Computed values

* aqueous cleavage of the Si-P bond of SiH2(OH)-PH2 (a cluster model of phosphorus-doped silicon) by HF with H3O⁺, microsolvated by 3 additional H2O, c(preassociated etchant) = 1 mol/L, associative path: LC-ωPBE-D3(BJ)/SMD//B3LYP-D4 (remark: this method missed its lab check) Gibbs energy of activation at 25 °C taken as the largest increase from the reactants or any preceding minimum 50.8 kJ mol⁻¹, log10(k_Eyring/s⁻¹) per bond at 25 °C with 1 mol/L pre-associated etchant 3.9
* a-InGaO (In:Ga = 1:5), In atom (bonded to 6 O; to 5 O without the defect; 2.98 Å from the defect) at interstitial H (charge -1; as a hydroxyl; nearest metals In at 2.5 Å, Ga at 2.6 Å, Ga at 2.6 Å, In at 3.0 Å and Ga at 3.2 Å): DFT (r2SCAN) (remark: such values missed their lab check, which had only other elements; a learned potential made the glass; metals trap two of the electrons, and in HSE06 such forms are almost never as stable as charge +1) ¹¹⁵In quadrupolar coupling constant C_Q 136 MHz, ηQ 0.49
* beta-Ga2O3 in C2/m, S on O's site next to Zn on Ga's site, charge 0, spin 1/2, on the Ga site with 4 O at a mean 1.84 Å and the O site with 3 Ga at a mean 1.91 Å, about Cs symmetry, nucleus: S with 1 Zn at 2.31 Å and 2 Ga at 2.31 to 2.32 Å, part of the defect and with the most spin: DD-PBE0 on HSE06 geometries (remark: this charge is never the stable one; the isotropic part lacks core polarization) isotropic ³³S hyperfine constant 18.7 MHz, uniaxial hyperfine constant (A∥ − a)/2 of sulfur-33 74.5 MHz
* a single Y adatom on TiN(111), with a full layer of O in the places of the next N: r2SCAN+rVV10 (remark: this method missed its lab check on metal adatoms; an idealized termination) adatom binding energy relative to the free atom (negative = bound) -6.310 eV
* RuSi in Pm-3m, in uniaxial strain normal to (111), lateral lattice held: DFT (r2SCAN) (remark: not checked against measurements; approximate; only a few wavevectors were tested) critical true stress σc (phonon instability occurs first) 19.6 GPa, critical engineering tensile strain εc for the first lattice instability 7.0 %
* the aqueous cleavage of the Si-O bond of SiH2(SiH3)-OH (a cluster model of silicon) by water (helped by H3PO4), 3 further explicit waters, etchant at 1 mol/L, associative path: ωB97M-V/SMD//B3LYP-D4 (remark: this method missed its lab check) ΔG(separated reactants → reactant complex) at 25 °C 25.9 kJ mol⁻¹, ΔG of the adduct intermediate with respect to the separate reactants at 25 °C 62.4 kJ mol⁻¹, G(TS2) − G(separated reactants) for Si–O bond breaking with H transfer at 25 °C 62.5 kJ mol⁻¹, relative Gibbs energy of the post-reaction complex (25 °C, separated reactants as zero) 19.6 kJ mol⁻¹
* NiF₂ surface with (110) orientation, reaction Ni* + 2 F* + SiH4(g) → Ni vacancy + NiHF(g) + SiH3F(g) at a top Ni atom (originally bonded to 5 F), 1.20 nm^2 surface supercell: HSE06-D3(BJ)//r2SCAN+rVV10 (remark: r2SCAN+rVV10 missed its lab check on which materials etch; a structure isn't fully relaxed) overall energy of reaction per atom etched 4.97 eV
* sapphire (alumina), Au incorporated on the Al sublattice, total magnetization (μB): 0 for q = +2, 1 for q = +1: HISS (remark: this method missed its lab check) trap level Et − Ev (2+/+) 2.30 eV, trap depth Ec − Et (2+/+) 7.14 eV